At the HSE level, SbNbO4 (space group C2/c, #15) shows a photon energy at which the absorption coefficient reaches 10 μm⁻¹ of 3.366 eV, a R(589 nm) of 19.16 %, a refractive index at a wavelength of 589 nm of 2.557, an extinction coefficient k at 589 nm of 0.000, a refractive index at a wavelength of 193 nm of 2.425 and an extinction coefficient k at 193 nm of 1.332. When SbNbO4 (stibiocolumbite, Pna21) is measured, the refractive index is 2.419 (at 589 nm, middle principal value, natural mineral, may contain Ta). At the HSE level, Sn5S2SeTe2 (space group I4mm, #107) (remark: doubtful) shows a photon energy at which the absorption coefficient reaches 10 μm⁻¹ of 0.627 eV. According to rMS-RPBEl, cesium potassium selenide (CsKSe) (space group P4/nmm, #129) has a photon energy at which the absorption coefficient reaches 10 μm⁻¹ of 3.484 eV, a R(589 nm) of 11.34 %, a refractive index at a wavelength of 589 nm of 2.015, an extinction coefficient k at 589 nm of 0.000, a refractive index at a wavelength of 193 nm of 1.149 and an extinction coefficient k at 193 nm of 0.971. At the DFT-LDA level, calcium silver sulfide (CaAg2S2) (space group P-3m1, #164) shows a photon energy at which the absorption coefficient reaches 10 μm⁻¹ of 2.506 eV, a R(589 nm) of 25.33 %, a refractive index at a wavelength of 589 nm of 2.974, an extinction coefficient k at 589 nm of 0.373, a refractive index at a wavelength of 193 nm of 1.944 and an extinction coefficient k at 193 nm of 1.776. According to TASK, selenium dioxide (space group Pmc21, #26) (ε_biax = +1.5% in the (100) plane) has a photon energy at which the absorption coefficient reaches 10 μm⁻¹ of 5.129 eV, a R(589 nm) of 9.860 %, a refractive index at a wavelength of 589 nm of 1.915, an extinction coefficient k at 589 nm of 0.000, a refractive index at a wavelength of 193 nm of 2.151 and an extinction coefficient k at 193 nm of 1.016. Measurements on unstrained SeO2 (P42/mbc) find a refractive index of 1.76 (at 589 nm). According to r2SCAN+D3(BJ), ordered Ga0.5Al0.5Se (space group P-6m2, #187) (ε_biax = -3% in the (0001) plane) has a photon energy at which the absorption coefficient reaches 10 μm⁻¹ of 3.116 eV, a R(589 nm) of 23.76 %, a refractive index at a wavelength of 589 nm of 2.902, an extinction coefficient k at 589 nm of 0.000, a refractive index at a wavelength of 193 nm of 2.054 and an extinction coefficient k at 193 nm of 2.256. According to GGA-PBEsol, tetragonal strontium stannate has a photon energy at which the absorption coefficient reaches 10 μm⁻¹ of 3.326 eV, a R(589 nm) of 15.36 %, a refractive index at a wavelength of 589 nm of 2.289, an extinction coefficient k at 589 nm of 0.009, a refractive index at a wavelength of 193 nm of 2.474 and an extinction coefficient k at 193 nm of 0.736. According to v2-sregTM, aluminum tetraoxycarbide (space group Cmc21, #36) (+0.5% uniaxial deformation along [100]) has a photon energy at which the absorption coefficient reaches 10 μm⁻¹ of 5.206 eV, a R(589 nm) of 9.336 %, a refractive index at a wavelength of 589 nm of 1.880, an extinction coefficient k at 589 nm of 0.000, a refractive index at a wavelength of 193 nm of 2.410 and an extinction coefficient k at 193 nm of 0.785. Experimentally, unstrained Al4CO4 (orthorhombic) has a refractive index of 1.985 (at 589 nm, least principal value).